Computed values

formula & space group & system & method & remark & result \\
\hline
orthorhombic MgTa$_{2}$O$_{6}$ & Pbcn & - & the study of doping limits (r²SCAN, against HSE06's band edges) & - & n-type doping limit below the conduction-band bottom 0.33 eV; p-type doping limit above the valence-band top 2.06 eV \\
Sc3TiO6 & Ia-3 & - & r2SCAN & - & volume 11.6 Å³ per atom \\
monoclinic Sr$_{2}$Pd$_{6}$Ge & C2/m & zinc interstitial & r2SCAN & - & voltage for one added Zn atom -0.44 V; volume that one added Zn atom takes up 22.1 Å³; change of the cell's net moment with one Zn atom added 0.00 μB \\
trigonal Mg$_{2}$Al$_{2}$S$_{5}$ & P-3m1 & - & HSE06 & - & calculated least direct gap 3.22 eV \\
orthorhombic ErAsSe & Pnma & - & vdW-DF3-opt2 & 4f moments left out & net magnetic moment 0.00 μB per atom \\
tetragonal Zn$_{2}$SiS$_{4}$ & I-42m & - & r2SCAN & - & shear modulus 29 GPa; Young's modulus 73 GPa \\
orthorhombic Ba$_{4}$SbCl$_{5}$ & Immm & - & r2SCAN & - & density 3.68 g/cm³; energy above competing phases 55 meV/atom; cohesive energy 4.22 eV/atom \\
orthorhombic ScIrAl & Pnma & - & r2SCAN & - & density 8.59 g/cm³; energy above competing phases 21 meV/atom; cohesive energy 5.95 eV/atom; states at Fermi level 0.54 per eV per atom \\
Rb2CrO4 & Pnma & (013) surface, no spin & r²SCAN+rVV10 & - & surface energy 0.41 J/m² \\
triclinic CaMn$_{4}$O$_{8}$ & P-1 & (011)-oriented surface & r2SCAN & - & adsorption energy of H2O on a metal or metalloid ion -1.01 eV; adsorption energy of NH3 on a metal or metalloid ion -0.97 eV; adsorption energy of H2O on a metal or metalloid ion less that of NH3 -0.05 eV \\
stannite-type Cu$_{2}$CdSnSe$_{4}$ & - & (001)-oriented surface & r²SCAN+rVV10 & - & adsorption energy of CO by the try's functional -0.73 eV \\
tetragonal Zr$_{3}$As & P4$_{2}$/n & - & r2SCAN & - & bulk modulus 124 GPa \\
ScHf4TaGe4 & P4/m & (110) surface & PBEsol & - & work function 4.23 eV \\
monoclinic PbNi$_{7}$B$_{16}$O$_{32}$ & C2 & - & r²SCAN+U & - & bulk modulus 181 GPa \\
Ca12Ti11Ge(BO3)24 & P-1 & - & r2SCAN & - & net magnetic moment 0.00 μB per atom \\
orthorhombic K$_{2}$TeSe$_{2}$ & Cmc2$_{1}$ & - & HSE06 & - & calculated band gap 1.28 eV \\